DFT results

low-density a-InGaZnO₄ (ρ = 5.53 g/cm³), In atom (bonded to 6 O; 2.64 Å from the defect) at interstitial H (charge +1; as a hydroxyl; nearest metals Zn at 2.5 Å, In at 2.6 Å, In at 2.6 Å, In at 2.7 Å and Ga at 2.9 Å) / LAK on r²SCAN geometries (remark: such values missed their lab check, which had only other elements; a learned potential made the glass) / quadrupole coupling C_Q of ¹¹⁵In 92 MHz
hexagonal Si (P6₃/mmc), Si-site B substitution at the I3 (T2) fault lying in the (0001) plane, charge state -1 / HSE06 on r²SCAN geometries (VASP) (remark: not checked against measurements) / segregation energy (on the site nearest the fault plane, negative if bound) -0.012 eV / segregation energy (on the lowest site near the fault, negative if bound) -0.041 eV
α-quartz SiO2 (P3221), As on Si's site next to Mg on Si's site, charge 0, spin 1/2, about C1 symmetry, nucleus: Si with 4 O at 1.61 to 1.63 Å, 3.77 Å from the atom with the most spin / DD-PBE0 on HSE06 geometries (remark: HSE06, which gave the structure, may spread the hole too far) / net spin on the atom (in its Voronoi cell) 0.000 electrons
one W atom on free-standing monolayer 1H-MoS2 with two neighbouring empty S columns, at its deepest site / r²SCAN+rVV10 / distance from the sheet's mid-plane 0.05 Å / Bader charge of W 0.75 e / Hirshfeld moment of W 0.00 μB / net spin moment 0 μB / shortest W-S distance 2.36 Å / shortest W-Mo distance 2.48 Å
Σ3 (112)[1-10] symmetric tilt grain boundary in bcc Mo, 20-site bicrystal, 2.7 Å wide at its narrowest, GBs every 13 Å, 450 eV basis cutoff, strained along the GB normal at 0 K with lateral lattice constants fixed, ε = 0 at the pristine bicrystal length, positive = tensile / RPBE / normal stress (at 0% strain) 0.1 GPa / normal stress (at 3% strain) 10.3 GPa / normal stress (at 6% strain) 18.2 GPa / normal stress (at 9% strain) 24.1 GPa / normal stress (at 12% strain) 28.8 GPa / normal stress (at 15% strain) 32.2 GPa
hydroxylated monoclinic HfO₂(-111) surface (2.3 terminal OH/nm², 2.3 bridging OH/nm²), Hf atom (in ClHHfO; bonded to O and Cl, and to 2 O of the surface) of the adsorbed product of the step (O)2HfCl2* + H2O → (O)2HfCl(OH)* + HCl (earlier: HfCl4 binds at O-H and loses Cl as HCl, then the grafted group loses Cl as HCl to another O-H), at a coverage of 0.76/nm² / HSE06 ΔSCF on r²SCAN+rVV10 geometries (remark: its lab check passed, but had no case like this; the product may have lower forms; less sure for a transition metal in a compound) / core-level Hf 4f7/2 binding-energy shift (relative to the substrate's own line) 0.47 eV
gas-phase dissociative electron attachment e⁻ + 4-FC6H4NH2 → C6H5FN (SMILES [NH]c1ccc(F)cc1) + H⁻, parent molecule: 4-fluoroaniline / B2GP-PLYP-D3(BJ)//ωB97X-D3(BJ) (remark: not checked against measurements; spin-contaminated) / thermochemical threshold energy at 0 K 3.43 eV
CH3I adsorbed on Ru(0001) / rev-vdW-DF2 / zero-point energy change on adsorption 0 eV / net Bader charge on the adsorbate 0.14 e / work function change on adsorption (one adsorbate per 1.02 nm²) -0.95 eV / highest harmonic wavenumber of the adsorbate 3105 cm-1
a-Si₃N₄ surface bearing 4.3 NH₂ groups and 4.3 NH groups per nm², reaction N-H* + MoCl5 → N-MoCl4* + HCl at a full inhibitor layer of benzotriazole (bound by benzotriazole + NH2* → C6H4N3* + NH3; 3.4 per nm²), less one molecule per cell,, 1.16 nm² periodic slab model / HSE06-D3(BJ)//r²SCAN+rVV10 (remark: not checked against measurements; from a constrained structure, not a true saddle; its edge-sharing tetrahedra may be unusually reactive; one patch of a glass that a learned potential made; the products lie above the transition state; the slab has a lower form) / transition-state energy (relative to the separated reactants) -1.00 eV / shift of the transition-state energy by the inhibitor (inhibited less uninhibited surface, each at its best site) 0.26 eV
decomposition of adsorbed Al(Me-amd)I2 into adsorbed Al(Me-amd)I and one iodine adatom on the Al/Co-terminated (110) surface of CoAl, Me-amd: N,N'-dimethylacetamidinate / harmonic transition-state theory on optB88-vdW//rev-vdW-DF2 (remark: the same calculation in rev-vdW-DF2 missed its lab check on barriers; an adsorbate has partly split) / log10 of the forward rate constant in s⁻¹ (200 °C) 11.6 / log10 of the forward rate constant in s⁻¹ (300 °C) 11.8 / log10 of the forward rate constant in s⁻¹ (400 °C) 11.9
gas-phase dissociative electron attachment e⁻ + SnMe(NMe2) → SnMe⁻ + NMe2 / PBE0-D3(BJ)//ωB97X-D3(BJ) (remark: not checked against measurements) / thermochemical threshold energy at 0 K 1.67 eV
reaction Ir(acac)(CO)2* + O* → Ir(CH3C(O)CC(CH3)O)(CO)2* + OH* on Ir(111), acac: acetylacetonate / harmonic transition-state theory on rev-vdW-DF2 (remark: this method missed its lab check on barriers) / log10 of the forward rate constant in s⁻¹ (200 °C, per site at unit coverages) -2.9 / log10 of the forward rate constant in s⁻¹ (300 °C, per site at unit coverages) -0.3 / log10 of the forward rate constant in s⁻¹ (400 °C, per site at unit coverages) 1.5 / log10 of the backward rate constant in s⁻¹ (300 °C, per site at unit coverages) 0.6
cubic CdTe (F-43m), Te-site O at a perfect (undissociated) screw dislocation, Burgers vector 1/2⟨110⟩, line along ⟨110⟩, core structure: shuffle set, in the middle of a six-membered ring, one defect per 18.5 Å of line / DFT (r2SCAN) (remark: this method missed its lab check in Si) / binding energy to the dislocation (positive if they attract, charge 0) 0.56 eV
surface reaction CH₃OH(ads) + Cl(ads) → CH₃O(ads) + HCl(ads) on Co(0001) / harmonic transition-state theory on rev-vdW-DF2 (remark: this method missed its lab check on barriers) / log10 of the forward rate constant in s⁻¹ (200 °C, per site at unit coverages) 1.5 / log10 of the forward rate constant in s⁻¹ (300 °C, per site at unit coverages) 3.6 / log10 of the forward rate constant in s⁻¹ (400 °C, per site at unit coverages) 5.0 / log10 of the backward rate constant in s⁻¹ (300 °C, per site at unit coverages) 10.7
amorphous Ga-Zn mixed oxide with a molar Ga-to-Zn ratio of 5:1, O atom (bonded to 3 Ga; 3.70 Å from the defect) at interstitial H (charge +1; as a hydroxyl; nearest metals Ga at 2.5 Å, Ga at 2.5 Å, Zn at 2.5 Å, Zn at 2.5 Å and Ga at 2.6 Å) / HSE06 on r²SCAN geometries (remark: such values missed their lab check; a learned potential made the glass; includes a lasting rearrangement of the glass) / quadrupole coupling C_Q of ¹⁷O 5.38 MHz
the aqueous cleavage of the Si-Si bond of SiH3-SiH3 (a cluster model of silicon) by acid hydrolysis with H3O⁺, 3 further explicit waters, etchant at 1 mol/L, direct path with no adduct / PBE0-D3(BJ)/SMD//B3LYP-D4 (remark: this method missed its lab check; probably too high, as the hydronium must stay beside the bond) / Gibbs energy barrier at 25 °C (largest rise from the reactants or any minimum reached first) 167.6 kJ/mol / log10 of the Eyring rate per bond in s⁻¹ (25 °C, 1 mol/L of etchant) -16.6
monoclinic ZrO₂ (P2₁/c), complex formed by an interstitial H atom and a N atom occupying an O lattice site, charge 0, on the O site with 3 Zr at 2.05 to 2.16 Å, atom: O with 4 Zr at 2.13 to 2.28 Å and 1 N at 2.60 Å, 2.6 Å from the defect / DFT (r2SCAN) / Bader charge of O (ground state) -1.36 e / change in the Bader charge of O (from the perfect crystal) 0.00 e
bare (111) face of copper, (cyclopentadienyl)tris(dimethylamido)hafnium adsorbed on a full inhibitor layer of hexafluoroacetylacetone (enol) (bound by Hhfac → C5HO2F6* + ½ H2; 2.7 per nm²), less one molecule per cell,, 1.48 nm² periodic slab model / optB88-vdW//r²SCAN+rVV10 (remark: not checked against measurements; the inhibitors move aside, over an unknown barrier) / molecular adsorption energy (negative if bound) -1.43 eV
triclinic HfZrO₄ (P-1), As atom occupying an O lattice site, ordered alloy, 2i site coordinated by 1 Hf, 2 Zr and 1 O, mean distance 2.20 Å / hybrid DFT (HSE06) (remark: the host's gap may be too narrow; not checked against measurements) / transition level above valence band (+3/+1) 2.78 eV / transition level below conduction band (+3/+1) 2.67 eV / transition level above valence band (+1/-1) 3.55 eV / transition level below conduction band (+1/-1) 1.90 eV
otherwise uncovered silicon (001) surface with 2×1 periodicity, reaction H* + H* → H2(g) (recombinative desorption) at facing atoms of two dimer rows (Si-H and Ge-H), 2.36 nm² simulation cell / rev-vdW-DF2//r²SCAN+rVV10 (remark: r2SCAN+rVV10 missed its lab check on barriers; a bare dimer is flat rather than buckled in some state; a spin crossing wasn't calculated; a state with two lone dangling bonds may have a lower, spin-polarized form) / activation barrier 1.95 eV